Calculated properties

formula	symmetry	case	theory	remark	result
Pt	Fm-3m	S interstitial (S_i), alternative low-energy site, S coordinated by 6 Pt, 1.97 Å from the nearest ideal Pt position	r2SCAN	run without spin, though r2SCAN would give the crystal moments; rough, from a coarse k-mesh	Ω_rel 21.1 Å^3
the reaction RhCl3* → RhCl2* + Cl* on Al/Rh-terminated RhAl(110) precovered with 4.9 C2H5 per nm²	-	1.01 nm² cell	harmonic transition-state theory on RPBE//rev-vdW-DF2	the layer rearranges into a higher form than its reference, and a lower one may exist; may be too fast, as any rise to the separated fragments isn't counted; further bonds break past the saddle	lg(k_fwd/s⁻¹) at 200 °C 9.2; lg(k_fwd/s⁻¹) at 300 °C 10.0; lg(k_fwd/s⁻¹) at 400 °C 10.5; log10 of the reactive sticking coefficient at 300 °C, neglecting site blocking by the layer -1.1
gaseous WHCl4	-	name: tetrachlorohydridotungsten	binary-encounter-Bethe (BEB) theory on G0W0 levels//ωB97X-D3(BJ)	not checked against measurements	Maxwellian electron-impact ionization rate coefficient at Te = 2 eV 4.4e-16 m³/s; Maxwellian electron-impact ionization rate coefficient at Te = 3 eV 3.8e-15 m³/s; Maxwellian electron-impact ionization rate coefficient at Te = 5 eV 2.6e-14 m³/s; Maxwellian electron-impact ionization rate coefficient at Te = 10 eV 1.4e-13 m³/s
one Re atom on free-standing 1H-MoS2 single layer with one column of S (upper and lower) substituted by O	-	-	HSE06+rVV10 on r²SCAN+rVV10 geometries	the same calculation in r2SCAN+rVV10 missed its lab check	E_bind at the most favourable binding site, free-atom reference, positive when bound 3.32 eV; energy at the top of the pass-through barrier, relative to the atom far from the sheet -0.21 eV; energy of the lowest-energy site referenced to the adatom on the pristine sheet -2.00 eV; ETS for penetration vs. adatom on the pristine sheet 1.11 eV
fluorinated monoclinic HfO2(-111) at a coverage of 18.3 F nm⁻²	-	one impact of a neutral 25 eV Ar atom, polar angle 55° from the surface normal, flight line 1.61 Å from F 1.2 Å over the top and 1.79 Å from F 0.3 Å over the top, slab temperature 0 K, depth = distance below the highest host atom, negative if above	r²SCAN molecular dynamics	one trajectory, not a mean	potential energy change at 36.9 fs 4.14 eV; potential energy change at 43.4 fs 4.88 eV; potential energy change at 53.5 fs 9.37 eV; potential energy change at 83.9 fs 12.86 eV; potential energy change at 113.8 fs 9.98 eV; potential energy change at 137.8 fs 8.32 eV
Si–Ge bond cleavage in SiH2(GeH3)-GeH3 (a cluster model of SiGe) by HF2⁻ in aqueous solution	-	no further explicit waters, etchant at 1 mol/L, associative path	ωB97M-V/SMD//B3LYP-D4	this method missed its lab check; with so few waters the separated reactants lie too high, so the etchant seems too reactive	G(reactant complex) − G(separated reactants) at 25 °C 25.2 kJ mol⁻¹; ΔG‡(TS1) vs. separated reactants (Si–F formation, 25 °C) 61.9 kJ mol⁻¹; G(first intermediate, adduct) − G(separated reactants) at 25 °C 55.9 kJ mol⁻¹; Gibbs free energy change ΔG on going from the separated reactants to the second TS (Si–Ge scission) at 25 °C 62.2 kJ mol⁻¹; G(INT2) − G(separated reactants) at 25 °C (bond broken, new group on the center) 51.2 kJ mol⁻¹; Gibbs free energy of TS3 (H transfer) relative to the separated reactants at 25 °C 55.0 kJ mol⁻¹
Sc,P-codoped polar orthorhombic Hf0.5Zr0.5O2 (Pca2₁) with 6.25% Sc and 6.25% P on the cation sites	-	zero external stress, random alloy modelled by one Hf14Zr14Sc2P2O64 SQS	HSE06	not checked against measurements; uncertain, as one strain is very soft	arithmetic mean of the Voigt and Reuss bulk moduli 181 GPa; isotropic aggregate shear modulus, (GV + GR)/2 81 GPa
ZrAl3	I4/mmm	DO₂₃, stretched along [001] with transverse and shear stresses relaxed	r2SCAN	past the first instability in r2SCAN	transverse strain ε_[100] under an applied tensile strain of 15% -1.5 %; transverse strain ε_[100] under an applied tensile strain of 17.5% -1.9 %; transverse strain ε_[100] under an applied tensile strain of 20% -2.3 %; transverse strain ε_[100] under an applied tensile strain of 22.5% -3.0 %
β-Si3N4(0001) surface terminated with 6.0 NH2 and 6.0 NH per nm²	-	band of the Si-N stretch of NH2 bonded to Hf and Si (one mode per cell) at the reacting site after the step N-Hf(NH2)(NMe2)2* + NH3 → N-Hf(NH2)2(NMe2)* + HNMe2 (earlier: Hf(NMe2)4 binds at N-H and loses NMe2 as HNMe2, then NH3 replaces the grafted group's NMe2 with NH2, releasing HNMe2), A_cell = 1.5 nm²	rev-vdW-DF2	the product may have lower forms	average bond length for the stretching mode 1.770 Å
free-standing (001) slab of antipolar orthorhombic (Pbca) ZrO2 with 6 cation layers	-	indexed on a 10.1 × 5.3 × 5.1 Å cell, bare, doped with 2 N for O and 1 O vacancy per 53 Å² cell, dopants in the middle layers	r²SCAN+rVV10	not checked against measurements; the doped film is only metastable; the k-mesh can miss a band edge	ionization potential (IP) at the face with the higher vacuum level 6.59 eV; ionization energy (IE) on the side with the lower vacuum energy 5.83 eV; electron affinity χ on the side with the higher vacuum level 3.34 eV; electron affinity (E_vac − EC), lower-E_vac surface 2.58 eV; calculated bandgap energy (counting any surface states) 3.25 eV
elementary step CF4* + * → CF3* + F* on Co(0001)	-	-	harmonic transition-state theory on RPBE//rev-vdW-DF2	-	lg(k_fwd/s⁻¹) at 200 °C -4.4; lg(k_fwd/s⁻¹) at 300 °C -1.3; lg(k_fwd/s⁻¹) at 400 °C 0.9; log10 of the reverse rate coefficient in s⁻¹ per surface site at 300 °C, for unit coverages of the reacting species -0.2; log10 of the reactive uptake coefficient per gas-surface collision at T = 300 °C -16.7
WSe2	-	PKA on the Se sublattice, 2H stacking, CN = 3 (W), N = 150 atoms, T = 0 K, lattice from r2SCAN+rVV10, recoil tilted ~3° from [000-1], 128° from the vector to a bonded atom, impact parameter b = 0.2 Å for the W 4.9 Å downrange, E_PKA = 46.9 eV, single run	r²SCAN molecular dynamics	-	PKA kinetic energy at t = 61.81 fs 3.72 eV; PKA kinetic energy at t = 91.16 fs 2.93 eV; PKA kinetic energy at t = 137.36 fs 1.79 eV; PKA kinetic energy at t = 205.96 fs 3.23 eV; PKA kinetic energy at t = 310.37 fs 0.98 eV; PKA kinetic energy at t = 465.27 fs 0.40 eV
the transition state of the gas-phase protolysis Ga(C2H5)F2 + HF → GaF3 + C2H6	-	singlet path	ωB97X-D3(BJ)	-	r_H–C (forming bond) 1.44 Å; MBO(H···C) for the bond being formed 0.38
Ni occupying Mo sites at the coincidence-lattice interface of tetragonal MoSi2(110) against Ti-terminated TiN(111)	-	one solute per 0.71 nm² of interface, lattice-matched at 4:9 surface cells with a 0.1° twist, mismatch strain of 0.9% and 0.6% taken up by TiN	r2SCAN	this method missed its lab check; an idealized interface, with no sites tried inside the TiN; the conductor would break within itself first	Rice-Wang strengthening energy per solute atom (positive = strengthening, negative = embrittling), solute remaining on the MoSi2 surface -0.58 eV; change in work of separation per unit area, solute on the MoSi2 fracture surface -0.13 J m-2
pristine Si0.5Ge0.5(100) with buckled dimers in a p(2×2) arrangement	-	Zr atom (bonded to 4 Cl, and to 2 Ge of the surface) of intact adsorbed ZrCl4, adsorbed at an areal density of 0.82/nm²	HSE06 ΔSCF on r²SCAN+rVV10 geometries	not checked against measurements; one random arrangement of the alloy; less sure, as electrons probably drifted into a level that the hole pulls down; less sure for a transition metal in a compound	Zr 3d5/2 CLS relative to Zr coordinated to 4 Cl in an isolated ZrCl4 molecule -2.74 eV
silicon on the nitrogen site near the interface of Si3N4 on polar-face GaN	-	interface 1 (Si3N4 on Ga-polar GaN(0001)), 3.9 Å into the GaN	HISS	one site in one model; shallow levels aren't counted; includes a wider rearrangement of the stack	stable charge state at the VBM of GaN 3 e; stable charge state at the CBM of GaN -1 e
HfZrO4	Pc	La on Hf's site next to Y on Hf's site, polar orthorhombic phase, Hf and Zr in alternate (001) planes, charge -1, spin 1/2, about C1 symmetry, nucleus: Hf with 7 O at 2.05 to 2.19 Å, 3.12 Å from the atom with the most spin	HSE06	this charge is never the stable one	∫(ρ↑ − ρ↓) dV over the atom's Voronoi cell -0.006 electrons; d contribution to the site's PAW-sphere spin magnetisation -0.005 electrons
Ti replacing Al at the coincidence heterointerface of RuAl(110) and the Ta-terminated (0001) face of WC-prototype TaN	-	one solute per 1.51 nm² of interface, lattice-matched at 6:10 surface cells with a 24.7° twist, mismatch strain of 1.6% and -0.5% taken up by TaN	r2SCAN	not checked against measurements; an idealized interface, with no sites tried inside the TaN; the host has moments that may be an artifact; the conductor would break within itself first	free surface segregation energy, bulk RuAl substitutional site → RuAl fracture surface (negative when surface-bound) -0.07 eV
a-InGaZnO4 (6.9 OH/nm²)	-	N atom (bonded to 2 C and Zr, and to Ga of the surface; N-C 1.47 to 1.48 Å, N-Zr 2.26 Å, N-surface Ga 2.07 Å) of intact adsorbed ZrCp(NMe2)3, adsorbed at an areal density of 0.86/nm²	PBEsol ΔSCF on r²SCAN+rVV10 geometries	not checked against measurements; one small patch, and a learned potential made the glass; the surface is metastable, as it has a lower form; at best metastable, as a reacted form is lower	ΔEB(N 1s) referenced to the mean of 3 N atoms bonded to 2 C and Zr in gas-phase CpZr(NMe2)3 0.88 eV
hydroxylated bixbyite In2O3(111) (3.4 bridging OH nm⁻²)	-	reaction O-GaCl2* + H2O → O-GaCl(OH)* + HCl (co-reactant's ligand exchange; following O-H* + GaCl3 → O-GaCl2* + HCl; the grafted Ga is bonded to one O and one OH of the surface), lateral cell area of 1.78 nm²	transition-state theory on ωB97M-V//r²SCAN+rVV10	r2SCAN+rVV10 missed its lab check on barriers; a lower path may exist; the barrier may be largely the molecule's release from another site; the products lie above the transition state	log₁₀ of the rate of crossing the barrier from the gas, per free site, in s⁻¹, at p = 1 Torr and T = 200 °C -0.5; log₁₀ of the rate of crossing the barrier from the gas, per free site, in s⁻¹, at p = 1 Torr and T = 300 °C 0.2; log₁₀ of the rate of crossing the barrier from the gas, per free site, in s⁻¹, at p = 1 Torr and T = 400 °C 0.7; log10 k_ads→TS (k in s⁻¹) at 100 °C -4.1; log10 k_ads→TS (k in s⁻¹) at 200 °C -0.2; log10 k_ads→TS (k in s⁻¹) at 300 °C 2.3
hydrogenated amorphous silicon, with 10% H (modelled as H12Si108)	-	reaction Si-Si + H2S → Si-SH + H-Si of one molecule with one Si-Si bond, at one 2.36 Å bond picked as typical, with the attacked Si bonded to 4 Si, and the leaving Si to 4 Si at angles of 88°, 102° and 111° to the bond, with the molecule beside it, before it reacts	r²SCAN+rVV10	a learned potential made the glass; other bonds change too	Bader effective charge of the Si being attacked -0.09 e; Bader charge on the leaving Si atom -0.02 e; net atomic charge of the molecule's S from Bader analysis -0.23 e; Bader charge of the transferred hydrogen -0.03 e
the reaction SiH4* → SiH3* + H* on Si-terminated NbSi2(10-12) precovered with 13.7 Si per nm²	-	1.53 nm² cell	RPBE//rev-vdW-DF2	the layer has a lower arrangement that the search missed; it binds differently on the clean surface	transition-state energy relative to that on the clean surface, both referenced to the gas phase 1.12 eV
gas-phase ion-pair formation e⁻ + Co(CO)(NO)(py) → Co(CO)(py)⁺ + NO⁻ + e⁻	-	py: pyridine	PBE0-D3(BJ)//ωB97X-D3(BJ)	not checked against measurements	0 K thermochemical limit for the reaction 7.08 eV
CH3CHI adsorbed on Mo(110) precovered with 2.3 acac per nm²	-	1.75 nm² cell, acac: acetylacetonate	RPBE//rev-vdW-DF2	the same calculation in rev-vdW-DF2 missed its lab check on clean surfaces; an adsorbed state may be short-lived; the layer has a lower arrangement that the search missed	formation energy relative to CH4(g), HI(g) and H2(g) 2.86 eV